Relaxed structures from a DFT study of interstitial O at the threading screw (c-type) dislocation in GaN (P63mc)

They can include metastable forms and reference structures, such as a clean host or a free molecule. Learned potentials proposed many of the starting structures, and made any amorphous part.

The defect in the dipole's cell (Ga336N336O, charge +1, net moment 1 μB), relaxed in r2SCAN:
673
Lattice="17.5781 -19.2567 2.5678 20.6375 19.2567 -2.5087 0 0 10.3674" pbc="T T T"
N 15.375 13.295 -1.408
N 16.968 10.529 -1.349
N 23.314 10.563 -1.3
N 24.89 13.334 -1.29
N 20.14 10.55 -1.247
N 18.539 13.313 -1.198
N 21.715 13.326 -1.164
N 20.099 16.088 -0.954
N 23.28 16.098 -0.993
Ga 13.752 8.685 -0.928
Ga 26.523 8.735 -0.873
Ga 15.346 11.441 -0.814
Ga 15.349 5.941 -0.666
Ga 24.932 5.985 -0.662
Ga 16.945 8.695 -0.692
Ga 23.333 8.728 -0.662
Ga 24.922 11.483 -0.728
Ga 20.139 8.714 -0.6
Ga 18.535 11.455 -0.627
Ga 21.73 11.471 -0.599
Ga 16.926 14.205 -0.587
Ga 18.547 5.958 -0.513
Ga 21.74 5.976 -0.51
Ga 20.12 14.214 -0.467
Ga 23.314 14.226 -0.511
N 4.24 3.238 -0.251
Ga 16.959 3.209 -0.332
Ga 20.151 3.223 -0.28
Ga 23.335 3.242 -0.341
Ga 18.501 16.96 -0.252
Ga 21.692 16.967 -0.229
Ga 12.197 0.462 0.016
Ga 15.388 0.467 -0.012
Ga 18.573 0.47 0.001
Ga 21.745 0.481 0.009
Ga 24.888 0.513 -0.013
O 30.672 1.139 -0.01
N 7.49 3.225 0.056
N 32.842 3.316 0.05
N 9.258 0.388 0.233
Ga 2.626 2.288 0.233
Ga 23.381 -2.268 0.373
Ga 5.822 2.285 0.352
Ga 34.448 2.284 0.41
N 28.236 -3.192 0.466
Ga 13.826 -2.278 0.481
N 9.051 5.941 0.496
N 31.235 6.011 0.519
Ga 26.555 -2.25 0.594
N 10.62 8.691 0.685
Ga 24.975 -5.03 0.774
N 8.942 -3.137 0.777
N 10.738 3.207 0.801
N 29.516 3.371 0.76
N 29.653 8.757 0.759
N 7.426 -5.916 0.924
Ga 12.243 -5.012 0.912
Ga 10.631 -2.237 0.938
Ga 9.048 2.381 0.868
Ga 31.28 2.678 0.914
Ga 7.391 5.025 0.869
Ga 32.912 5.122 0.892
N 12.224 5.935 0.963
N 28.026 6.033 0.958
N 13.795 8.685 1.027
Ga 26.563 -7.804 1.07
N 31.343 -3.162 1.128
Ga 8.985 7.767 1.142
N 26.471 8.761 1.082
N 15.391 11.429 1.139
Ga 10.649 -7.756 1.152
Ga 28.143 -5.03 1.168
N 24.891 11.51 1.227
N 5.804 -3.157 1.315
N 15.377 5.912 1.29
N 24.902 5.964 1.293
N 16.968 8.679 1.262
N 23.313 8.726 1.292
N 18.552 11.461 1.326
Ga 29.738 -7.81 1.431
Ga 9.059 -4.974 1.367
N 13.804 3.131 1.431
N 26.495 3.189 1.363
Ga 10.583 5.016 1.384
Ga 29.67 5.161 1.381
N 18.558 5.928 1.441
N 21.735 5.948 1.445
N 20.141 8.705 1.353
N 21.722 11.483 1.355
N 16.971 14.221 1.366
N 23.3 14.26 1.443
Ga 7.475 -7.759 1.508
N 34.496 -3.165 1.501
Ga 29.698 -2.212 1.522
Ga 12.165 7.774 1.527
N 20.131 14.24 1.486
N 16.979 3.161 1.625
N 23.34 3.186 1.617
Ga 28.098 7.857 1.572
Ga 13.758 10.52 1.633
Ga 31.317 -5.052 1.658
N 7.155 -0.367 1.661
N 28.219 0.398 1.714
N 20.162 3.177 1.676
Ga 26.514 10.591 1.727
N 18.536 16.998 1.701
N 21.701 17.006 1.725
Ga 5.87 -5.023 1.786
N 4.151 -0.387 1.804
N 32.824 -0.349 1.842
Ga 26.526 5.077 1.837
Ga 15.35 7.772 1.83
Ga 15.371 13.238 1.823
Ga 7.39 -2.248 1.888
N 1.003 -0.405 1.852
N 36.036 -0.402 1.917
N 15.417 0.394 1.944
N 24.966 0.423 1.949
Ga 28.141 2.349 1.856
Ga 13.755 5.02 1.86
Ga 24.928 7.823 1.859
Ga 16.954 10.516 1.882
Ga 23.331 10.566 1.929
Ga 24.921 13.33 1.938
N 12.251 0.288 1.972
N 18.595 0.417 1.957
N 21.779 0.425 1.967
Ga 12.231 2.217 2.048
Ga 18.548 7.785 1.991
Ga 21.74 7.806 2.002
Ga 20.14 10.544 1.983
Ga 18.542 13.281 2.029
Ga 32.88 -2.289 2.13
N 29.445 -0.282 2.131
Ga 16.955 5.036 2.091
Ga 23.339 5.064 2.09
Ga 21.728 13.305 2.065
Ga 4.239 -2.276 2.186
N 2.61 2.352 2.188
Ga 20.15 5.049 2.16
Ga 23.313 16.063 2.234
N 15.386 -16.023 2.323
N 18.6 -16.022 2.255
N 17.021 -2.334 2.276
N 20.214 -2.325 2.256
N 23.415 -2.323 2.333
Ga 8.8 0.344 2.308
Ga 15.385 2.286 2.311
Ga 24.943 2.324 2.286
N 5.798 2.38 2.301
Ga 20.119 16.043 2.273
N 13.838 -2.357 2.433
Ga 18.569 2.299 2.392
Ga 21.756 2.309 2.393
N 34.428 2.358 2.368
N 17.003 -13.283 2.512
N 20.209 -13.285 2.512
N 18.618 -5.067 2.482
N 21.815 -5.064 2.527
N 18.61 -10.544 2.609
N 17.017 -7.802 2.632
N 20.215 -7.806 2.614
N 15.422 -5.073 2.585
N 26.643 -2.338 2.576
Ga 2.589 0.463 2.588
Ga 5.708 0.475 2.583
Ga 31.306 0.585 2.623
N 23.422 -13.295 2.688
N 13.817 -13.242 2.672
N 15.415 -10.53 2.693
N 21.815 -10.549 2.681
N 23.414 -7.805 2.748
N 25.011 -5.055 2.729
Ga 13.847 -0.456 2.75
Ga 17.009 -0.451 2.696
Ga 20.185 -0.445 2.698
Ga 23.365 -0.434 2.721
Ga 26.552 -0.426 2.708
Ga 34.455 0.453 2.684
Ga 37.638 0.455 2.667
Ga 17.009 -16.971 2.808
N 13.817 -7.801 2.803
N 8.962 2.27 2.825
N 31.232 2.482 2.805
N 7.419 5.056 2.822
N 32.856 5.11 2.847
N 25.015 -10.561 2.909
N 12.207 -10.512 2.928
N 12.232 -5.081 2.864
N 10.677 -2.417 2.897
N 26.601 -7.814 3.025
Ga 18.618 -3.198 2.974
Ga 21.802 -3.193 3.007
Ga 4.197 3.211 2.975
Ga 15.424 -14.214 3.142
Ga 18.607 -14.219 3.065
Ga 21.79 -14.223 3.147
N 10.609 -7.754 3.109
N 28.198 -5.081 3.125
Ga 15.446 -3.203 3.066
Ga 10.715 -0.53 3.104
N 9.03 7.758 3.1
Ga 17.02 -11.462 3.244
Ga 20.202 -11.466 3.24
Ga 17.031 -5.952 3.204
Ga 20.209 -5.951 3.178
Ga 24.996 -3.174 3.173
Ga 15.437 -8.7 3.349
Ga 18.616 -8.708 3.257
Ga 21.796 -8.711 3.319
Ga 23.388 -5.949 3.302
N 9.007 -4.98 3.328
Ga 7.374 3.175 3.269
Ga 32.917 3.246 3.308
N 10.628 4.965 3.345
N 29.633 5.093 3.334
Ga 23.382 -11.475 3.398
Ga 13.843 -11.427 3.406
N 29.785 -7.814 3.388
Ga 13.855 -5.959 3.388
Ga 12.302 -3.23 3.365
Ga 24.971 -8.725 3.529
N 7.428 -7.738 3.465
N 29.917 -2.492 3.488
N 12.207 7.742 3.484
N 28.066 7.824 3.529
Ga 12.243 -8.678 3.583
Ga 26.55 -5.972 3.59
N 31.414 -5.104 3.606
N 13.794 10.513 3.589
Ga 10.656 -11.418 3.709
Ga 10.654 -5.916 3.733
N 5.838 -4.971 3.744
Ga 28.168 -3.261 3.68
Ga 8.979 5.915 3.72
Ga 31.3 5.988 3.748
N 26.484 10.58 3.682
N 7.422 -2.166 3.847
N 28.005 2.276 3.82
N 13.801 4.98 3.817
N 26.481 5.05 3.796
N 15.383 7.754 3.785
N 24.902 7.807 3.815
N 16.972 10.522 3.834
N 15.385 13.279 3.775
Ga 9.062 -8.667 3.916
Ga 28.149 -8.73 3.857
Ga 29.659 3.273 3.934
N 18.561 7.772 3.944
Ga 10.573 8.682 3.913
N 20.143 10.547 3.936
N 23.313 10.565 3.884
N 24.889 13.338 3.894
Ga 29.748 -5.99 4.016
Ga 9.076 -3.154 3.981
N 12.245 2.175 3.993
Ga 10.565 3.132 3.994
N 16.976 5.007 4.045
N 23.319 5.037 4.044
N 21.733 7.791 3.956
Ga 29.703 8.747 3.987
N 18.549 13.303 3.983
N 21.718 13.325 4.02
N 32.981 -2.268 4.069
N 4.244 -2.228 4.142
Ga 29.766 -0.731 4.127
N 20.151 5.023 4.114
Ga 7.473 -5.914 4.152
N 24.902 2.284 4.241
Ga 12.156 5.92 4.191
Ga 28.107 6.01 4.203
N 20.108 16.084 4.229
N 23.282 16.098 4.191
N 15.391 2.245 4.265
N 18.571 2.263 4.347
N 21.746 2.273 4.347
Ga 13.753 8.682 4.256
Ga 26.517 8.749 4.314
Ga 31.406 -3.337 4.368
Ga 15.35 11.431 4.371
Ga 5.888 -3.167 4.54
N 2.63 0.502 4.541
N 5.839 0.535 4.516
Ga 15.349 5.94 4.518
Ga 24.927 5.994 4.522
Ga 16.946 8.69 4.492
Ga 23.33 8.731 4.523
Ga 24.92 11.488 4.458
N 31.262 0.396 4.626
N 34.466 0.49 4.636
N 37.652 0.493 4.621
Ga 26.516 3.272 4.593
Ga 20.14 8.712 4.584
Ga 18.539 11.449 4.557
Ga 21.73 11.471 4.585
Ga 16.938 14.188 4.594
Ga 34.522 -3.238 4.725
N 13.78 -0.504 4.706
N 16.987 -0.488 4.651
N 20.175 -0.481 4.652
N 23.344 -0.48 4.676
N 26.469 -0.47 4.674
Ga 13.747 3.194 4.654
Ga 18.548 5.956 4.671
Ga 21.74 5.976 4.675
Ga 20.124 14.21 4.717
Ga 23.315 14.227 4.673
N 16.994 -16.914 4.765
Ga 23.336 3.243 4.845
N 18.606 -3.223 4.929
Ga 7.5 -0.4 4.901
Ga 27.992 0.614 4.903
N 4.241 3.238 4.933
Ga 16.961 3.208 4.852
Ga 20.154 3.221 4.904
Ga 18.512 16.952 4.932
N 18.6 -14.173 5.019
N 15.397 -3.225 5.022
N 21.813 -3.222 4.963
Ga 32.877 -0.52 5.049
Ga 4.247 -0.446 5.038
Ga 21.696 16.967 4.955
N 15.402 -14.173 5.097
N 21.796 -14.169 5.1
N 20.215 -5.962 5.132
N 25.027 -3.217 5.136
Ga 1.043 -0.459 5.08
Ga 36.067 -0.475 5.14
N 10.461 -0.402 5.085
N 17.005 -11.436 5.198
N 20.206 -11.438 5.193
N 18.611 -8.7 5.21
N 17.009 -5.959 5.158
Ga 12.198 0.462 5.2
Ga 15.39 0.467 5.172
Ga 18.578 0.47 5.184
Ga 21.754 0.482 5.194
Ga 24.907 0.512 5.162
N 7.49 3.224 5.24
N 32.837 3.242 5.248
N 15.407 -8.691 5.303
N 21.814 -8.707 5.272
N 23.42 -5.967 5.258
N 13.798 -5.95 5.344
N 12.167 -3.196 5.329
N 23.407 -11.455 5.352
N 13.808 -11.42 5.36
N 9.259 0.389 5.417
Ga 2.627 2.288 5.416
Ga 15.419 -16.051 5.545
Ga 18.598 -16.048 5.482
N 12.2 -8.681 5.539
N 25.011 -8.73 5.485
N 26.611 -5.98 5.548
Ga 17.012 -2.28 5.505
Ga 20.2 -2.278 5.484
Ga 5.822 2.284 5.536
N 28.234 -3.215 5.638
Ga 23.386 -2.269 5.559
Ga 34.472 2.261 5.598
Ga 17.015 -13.294 5.741
Ga 20.193 -13.295 5.741
N 10.611 -11.433 5.666
N 10.589 -5.919 5.692
Ga 18.614 -5.03 5.712
Ga 13.827 -2.277 5.665
N 9.051 5.938 5.679
N 31.241 5.981 5.704
Ga 18.61 -10.54 5.839
N 28.197 -8.742 5.814
Ga 20.206 -7.786 5.844
Ga 15.429 -5.028 5.816
Ga 21.799 -5.031 5.756
Ga 26.569 -2.261 5.795
Ga 13.849 -13.27 5.909
Ga 23.374 -13.308 5.915
Ga 15.432 -10.528 5.926
Ga 21.793 -10.546 5.91
N 9.019 -8.679 5.872
Ga 17.023 -7.781 5.864
Ga 31.285 2.324 5.906
N 29.606 3.232 5.879
N 10.619 8.686 5.869
N 29.66 8.743 5.943
Ga 13.837 -7.774 6.034
Ga 23.389 -7.794 5.977
N 29.793 -5.975 5.973
Ga 24.978 -5.031 5.955
N 8.943 -3.135 5.961
N 10.739 3.206 5.985
Ga 24.976 -10.567 6.137
N 7.425 -5.912 6.108
Ga 12.244 -5.01 6.096
Ga 10.632 -2.235 6.122
Ga 9.048 2.381 6.052
Ga 7.391 5.024 6.052
Ga 32.89 5.056 6.08
N 12.224 5.933 6.147
Ga 12.245 -10.517 6.158
N 28.078 5.973 6.157
N 13.796 8.681 6.212
Ga 10.651 -7.75 6.337
Ga 26.561 -7.809 6.252
N 31.401 -3.208 6.291
Ga 8.983 7.765 6.326
N 26.489 8.738 6.269
N 15.394 11.421 6.324
Ga 28.139 -5.053 6.352
N 16.97 8.676 6.446
N 24.898 11.502 6.412
N 5.805 -3.156 6.499
N 15.378 5.91 6.475
N 24.92 5.95 6.478
N 20.145 8.701 6.537
N 23.32 8.72 6.477
N 18.556 11.455 6.511
N 21.726 11.48 6.539
N 16.977 14.206 6.549
Ga 29.74 -7.816 6.615
Ga 9.06 -4.971 6.551
N 13.805 3.13 6.615
N 26.536 3.159 6.551
Ga 10.583 5.015 6.568
Ga 29.724 5.043 6.559
N 18.561 5.926 6.626
N 21.743 5.943 6.629
N 23.302 14.257 6.628
Ga 7.474 -7.753 6.692
N 34.525 -3.191 6.681
Ga 29.721 -2.325 6.656
Ga 12.165 7.772 6.711
N 20.132 14.237 6.671
N 7.156 -0.365 6.846
N 28.285 0.348 6.84
N 16.981 3.16 6.809
N 23.353 3.178 6.801
Ga 28.119 7.82 6.756
Ga 13.759 10.516 6.817
Ga 31.333 -5.072 6.851
N 20.167 3.174 6.86
Ga 26.522 10.577 6.91
N 18.53 16.995 6.888
N 21.7 17.005 6.91
Ga 5.87 -5.021 6.97
N 1.009 -0.406 7.035
N 4.153 -0.386 6.988
N 32.889 -0.421 7.008
Ga 13.755 5.019 7.044
Ga 26.544 5.055 7.026
Ga 15.352 7.77 7.014
Ga 24.936 7.812 7.044
Ga 15.374 13.231 7.008
Ga 7.391 -2.246 7.072
N 36.051 -0.412 7.1
N 15.419 0.393 7.128
N 18.598 0.416 7.14
N 21.789 0.423 7.15
N 24.998 0.403 7.124
Ga 28.176 2.3 7.079
Ga 16.956 10.512 7.066
Ga 23.335 10.562 7.113
Ga 24.924 13.326 7.122
N 29.54 -0.366 7.16
N 12.251 0.287 7.155
Ga 12.232 2.216 7.232
Ga 18.551 7.783 7.176
Ga 21.744 7.802 7.187
Ga 20.144 10.541 7.167
Ga 18.545 13.275 7.215
Ga 21.73 13.303 7.249
Ga 32.912 -2.334 7.305
Ga 16.956 5.035 7.275
Ga 20.154 5.047 7.345
Ga 23.348 5.057 7.275
N 18.603 -16.022 7.438
Ga 4.241 -2.275 7.37
N 20.214 -2.326 7.44
N 2.611 2.352 7.372
Ga 23.313 16.062 7.418
N 15.392 -16.025 7.503
N 17.021 -2.335 7.459
N 23.415 -2.328 7.516
Ga 8.801 0.344 7.492
Ga 15.386 2.285 7.495
Ga 24.957 2.308 7.47
N 5.799 2.381 7.485
Ga 20.118 16.043 7.457
N 13.839 -2.359 7.616
Ga 18.572 2.298 7.576
Ga 21.763 2.307 7.578
N 34.442 2.336 7.556
N 17 -13.285 7.695
N 20.208 -13.285 7.695
N 18.617 -5.068 7.666
N 21.812 -5.066 7.71
Ga 31.334 0.438 7.738
N 18.608 -10.546 7.792
N 17.014 -7.806 7.816
N 20.213 -7.807 7.798
N 15.421 -5.074 7.769
N 26.643 -2.356 7.769
Ga 2.591 0.463 7.772
Ga 5.709 0.475 7.767
Ga 37.645 0.453 7.849
N 13.8 -13.272 7.863
N 23.421 -13.297 7.872
N 21.813 -10.55 7.865
N 15.408 -10.54 7.879
N 23.411 -7.809 7.932
N 25.006 -5.064 7.91
Ga 13.848 -0.457 7.934
Ga 17.01 -0.452 7.88
Ga 20.189 -0.446 7.881
Ga 23.375 -0.439 7.906
Ga 26.564 -0.448 7.946
Ga 34.468 0.432 7.866
N 31.261 2.325 7.877
Ga 17.013 -16.973 7.991
N 13.815 -7.805 7.987
N 12.232 -5.083 8.048
N 8.963 2.27 8.009
N 7.419 5.056 8.006
N 32.849 5.073 8.028
N 25.012 -10.568 8.092
N 12.204 -10.523 8.114
N 10.677 -2.418 8.082
Ga 18.606 -14.22 8.248
N 26.593 -7.831 8.207
Ga 18.618 -3.199 8.158
Ga 21.8 -3.194 8.192
Ga 4.197 3.211 8.16
Ga 15.423 -14.22 8.327
Ga 21.789 -14.224 8.33
N 10.61 -7.76 8.294
N 28.176 -5.131 8.307
Ga 15.446 -3.204 8.25
Ga 10.715 -0.531 8.288
N 9.03 7.758 8.284
Ga 17.018 -11.465 8.429
Ga 20.2 -11.467 8.424
Ga 18.614 -8.71 8.441
Ga 17.029 -5.954 8.388
Ga 20.207 -5.953 8.362
Ga 24.987 -3.186 8.36
Ga 32.872 3.19 8.445
Ga 15.433 -8.707 8.533
Ga 21.794 -8.713 8.502
Ga 23.383 -5.954 8.486
N 9.007 -4.983 8.512
Ga 12.302 -3.232 8.549
Ga 7.374 3.176 8.453
N 10.628 4.966 8.529
N 29.657 4.982 8.519
Ga 23.379 -11.479 8.582
Ga 13.835 -11.448 8.59
N 29.785 -7.826 8.571
N 7.432 -7.745 8.649
Ga 13.854 -5.962 8.572
N 29.878 -2.649 8.564
Ga 24.965 -8.734 8.714
N 12.206 7.743 8.668
N 28.077 7.793 8.71
Ga 12.241 -8.687 8.767
Ga 26.533 -5.996 8.779
N 31.417 -5.123 8.8
N 13.792 10.518 8.773
Ga 10.656 -11.445 8.895
Ga 10.654 -5.92 8.917
N 5.839 -4.974 8.928
Ga 28.138 -3.322 8.87
Ga 8.979 5.916 8.904
Ga 31.29 5.952 8.925
N 26.488 10.569 8.865
Ga 28.147 -8.736 9.041
N 7.422 -2.167 9.031
N 27.999 2.212 9.032
N 13.801 4.981 9.001
N 26.481 5.027 8.979
N 15.382 7.756 8.969
N 24.904 7.799 8.998
Ga 9.064 -8.678 9.1
Ga 29.601 -0.902 9.149
N 18.559 7.775 9.128
N 21.732 7.792 9.139
Ga 10.572 8.684 9.097
Ga 29.745 -6.003 9.198
Ga 9.075 -3.156 9.165
N 12.244 2.175 9.176
Ga 10.565 3.132 9.178
Ga 29.684 3.132 9.175
N 16.975 5.008 9.229
N 23.319 5.036 9.227
Ga 29.703 8.733 9.169
Ga 7.474 -5.919 9.335
N 32.976 -2.314 9.256
N 4.244 -2.229 9.326
N 20.15 5.024 9.297
N 15.389 2.245 9.449
N 24.892 2.277 9.419
Ga 12.156 5.922 9.374
Ga 28.121 5.966 9.37
N 18.569 2.264 9.53
N 21.741 2.273 9.531
Ga 31.372 -3.343 9.554
N 31.255 0.029 9.647
Ga 5.888 -3.169 9.724
N 2.629 0.502 9.725
N 5.838 0.535 9.699
N 16.984 -0.489 9.834
N 20.168 -0.482 9.835
N 34.458 0.49 9.826
N 37.652 0.494 9.805
Ga 13.747 3.195 9.837
Ga 26.524 3.24 9.771
N 16.998 -16.915 9.949
Ga 34.522 -3.259 9.91
N 13.779 -0.505 9.89
N 23.326 -0.481 9.858
N 26.422 -0.475 9.9
N 18.604 -3.224 10.113
N 21.808 -3.224 10.148
Ga 7.499 -0.401 10.084
Ga 28.077 0.48 10.111
N 18.6 -14.174 10.202
N 15.395 -3.226 10.206
Ga 4.247 -0.446 10.222
N 15.402 -14.18 10.282
N 21.796 -14.168 10.283
N 17.007 -5.961 10.342
N 20.213 -5.964 10.316
N 25.015 -3.227 10.319
Ga 32.928 -0.577 10.254
Ga 1.042 -0.459 10.264
Ga 36.069 -0.472 10.325
N 10.461 -0.402 10.269
N 17.004 -11.439 10.382
N 20.206 -11.439 10.377
N 18.609 -8.701 10.394
N 23.418 -5.97 10.442
N 23.407 -11.455 10.536
N 13.804 -11.434 10.543
N 15.405 -8.696 10.486
N 21.813 -8.708 10.456
N 13.796 -5.953 10.528
N 12.166 -3.198 10.512
Ga 15.417 -16.058 10.731
Ga 18.598 -16.049 10.666
N 12.198 -8.691 10.723
N 25.011 -8.729 10.67
N 26.611 -5.975 10.737
Ga 17.01 -2.281 10.688
Ga 20.197 -2.278 10.668
Ga 17.013 -13.297 10.924
Ga 20.193 -13.296 10.925
N 10.608 -11.459 10.851
N 10.588 -5.924 10.876
Ga 18.613 -5.031 10.896
Ga 21.798 -5.032 10.94
Ga 18.609 -10.541 11.023
N 28.196 -8.74 10.998
Ga 17.021 -7.783 11.047
Ga 20.205 -7.787 11.028
Ga 15.428 -5.03 11
Ga 13.838 -13.289 11.084
Ga 23.375 -13.308 11.099
Ga 15.428 -10.535 11.107
Ga 21.792 -10.546 11.094
N 9.019 -8.689 11.056
Ga 13.834 -7.778 11.217
Ga 23.388 -7.794 11.161
N 29.787 -5.97 11.155
Ga 24.976 -10.566 11.322
Ga 12.24 -10.53 11.339
